First-principles data

According to r2SCAN-D4//ωB97X-D3(BJ), the gas-phase dissociative ionization e⁻ + BBr3(NCMe) → BBr2(NCMe)⁺ + Br + 2 e⁻ (NCMe: acetonitrile) (remark: not checked against measurements) has a thermochemical reaction threshold ΔE(0 K) of 9.25 eV.
At the PBE0-D3(BJ)//ωB97X-D3(BJ) level, the gas-phase dissociative electron attachment e⁻ + Cu(allyl)2 → Cu(allyl)⁻ (rearranged) + allyl (remark: not checked against measurements) shows a thermochemical reaction threshold ΔE(0 K) of 0.81 eV.
At the ωB97M-V//ωB97X-D3(BJ) level, the gas-phase dissociative ionization e⁻ + TiCpBr → TiBr + Cp⁺ + 2 e⁻ (remark: not checked against measurements; unsure, as CCSD(T) disagrees) shows a thermochemical reaction threshold ΔE(0 K) of 12.94 eV.
At the r2SCAN-D4//ωB97X-D3(BJ) level, the gas-phase dissociative electron attachment e⁻ + Me2O → CH2OMe + H⁻ (parent molecule: dimethyl ether) (remark: not checked against measurements) shows a thermochemical reaction threshold ΔE(0 K) of 3.18 eV.
At the r2SCAN-D4//ωB97X-D3(BJ) level, TiFCl2⁺ formation from gas-phase TiFCl3 (e⁻ + TiFCl3 → TiFCl2⁺ + Cl + 2e⁻) (remark: not checked against measurements) shows a thermochemical reaction threshold ΔE(0 K) of 13.01 eV.
At the PBE0-D3(BJ)//ωB97X-D3(BJ) level, the gas-phase dissociative electron attachment e⁻ + SiMe2Cl2 → SiMe2Cl⁻ + Cl (remark: not checked against measurements) shows a thermochemical reaction threshold ΔE(0 K) of 3.46 eV.
According to r2SCAN-D4//ωB97X-D3(BJ), the dipolar dissociation (DD) channel e⁻ + WF2Cl3 → F⁻ + [WFCl3]⁺ + e⁻ (gas phase) (remark: not checked against measurements) has a thermochemical reaction threshold ΔE(0 K) of 9.53 eV.
According to r2SCAN-D4//ωB97X-D3(BJ), the gas-phase ion-pair formation e⁻ + SiMe2(NCO) → SiMe2⁺ + NCO⁻ + e⁻ (remark: not checked against measurements) has a thermochemical reaction threshold ΔE(0 K) of 8.43 eV.
According to CCSD(T)//ωB97X-D3(BJ), the gas-phase dissociative electron attachment e⁻ + TiCl(NH3) → TiCl⁻ + NH3 (remark: not checked against measurements; a ground state's spin is unsure) has a thermochemical reaction threshold ΔE(0 K) of -0.21 eV.
According to PBE0-D3(BJ)//ωB97X-D3(BJ), the gas-phase ion-pair formation e⁻ + LaCl2(OMe) → LaCl2⁺ + OCH3⁻ + e⁻ (remark: not checked against measurements) has a thermochemical reaction threshold ΔE(0 K) of 9.33 eV.
At the ωB97M-V//ωB97X-D3(BJ) level, the dissociation of an isolated HOI molecule into OH and I⁻ upon capture of a free electron (remark: not checked against measurements) shows a thermochemical reaction threshold ΔE(0 K) of -0.99 eV.
At the B2GP-PLYP-D3(BJ)//ωB97X-D3(BJ) level, the dissociation of an isolated HfH2F2 molecule into HfHF2 and H⁻ upon capture of a free electron (remark: not checked against measurements) shows a thermochemical reaction threshold ΔE(0 K) of 2.85 eV.
According to r2SCAN-D4//ωB97X-D3(BJ), the gas-phase dissociative ionization e⁻ + BCl2(OH2) → BCl(OH2)⁺ + Cl + 2 e⁻ (remark: not checked against measurements) has a thermochemical reaction threshold ΔE(0 K) of 11.06 eV.
According to ωB97M-V//ωB97X-D3(BJ), the dissociative (e,2e) ionization of gas-phase WF3(NH2) to NH2⁺ and neutral WF3 (remark: not checked against measurements; a ground state's spin is unsure) has a thermochemical reaction threshold ΔE(0 K) of 14.91 eV.
According to B2GP-PLYP-D3(BJ)//ωB97X-D3(BJ), the gas-phase dissociative electron attachment e⁻ + GeCl4(NMe3) → GeCl3(NMe3) + Cl⁻ (remark: not checked against measurements) has a thermochemical reaction threshold ΔE(0 K) of -0.27 eV.
At the r2SCAN-D4//ωB97X-D3(BJ) level, e + GeO → Ge+ + O- + e (ion-pair production, gas phase) (remark: not checked against measurements) shows a thermochemical reaction threshold ΔE(0 K) of 13.22 eV.
At the CCSD(T)//ωB97X-D3(BJ) level, the gas-phase dissociative electron attachment e⁻ + GeMe3Cl → GeMe3⁻ + Cl (remark: not checked against measurements) shows a thermochemical reaction threshold ΔE(0 K) of 3.24 eV.
According to ωB97M-V//ωB97X-D3(BJ), the gas-phase dissociative electron attachment e⁻ + GaMe2Cl → GaMe2 + Cl⁻ (remark: not checked against measurements) has a thermochemical reaction threshold ΔE(0 K) of 1.13 eV.
At the CCSD(T)//ωB97X-D3(BJ) level, the gas-phase dissociative ionization e⁻ + GaH2(PH3) → GaH(PH3) + H⁺ + 2 e⁻ (remark: not checked against measurements) shows a thermochemical reaction threshold ΔE(0 K) of 15.51 eV.
According to ωB97M-V//ωB97X-D3(BJ), the gas-phase ion-pair formation e⁻ + NiCl2(C2H4) → NiCl(C2H4)⁺ + Cl⁻ + e⁻ (remark: not checked against measurements) has a thermochemical reaction threshold ΔE(0 K) of 7.71 eV.
At the B2GP-PLYP-D3(BJ)//ωB97X-D3(BJ) level, the gas-phase ion-pair formation e⁻ + AlH2(NEtMe) → AlH(NEtMe)⁺ + H⁻ + e⁻ (remark: not checked against measurements) shows a thermochemical reaction threshold ΔE(0 K) of 9.29 eV.
At the ωB97M-V//ωB97X-D3(BJ) level, the dissociation of an isolated FSO3H molecule into SO2(OH) and F⁻ upon capture of a free electron (parent molecule: fluorosulfonic acid) (remark: not checked against measurements) shows a thermochemical reaction threshold ΔE(0 K) of 1.24 eV.
At the B2GP-PLYP-D3(BJ)//ωB97X-D3(BJ) level, the gas-phase dissociative electron attachment e⁻ + GaH2(NHtBu) → GaH(NHtBu) + H⁻ (remark: not checked against measurements) shows a thermochemical reaction threshold ΔE(0 K) of 2.88 eV.
According to B2GP-PLYP-D3(BJ)//ωB97X-D3(BJ), the gas-phase dissociative electron attachment e⁻ + OsMe4 → OsMe3 + CH3⁻ (remark: not checked against measurements) has a thermochemical reaction threshold ΔE(0 K) of 3.05 eV.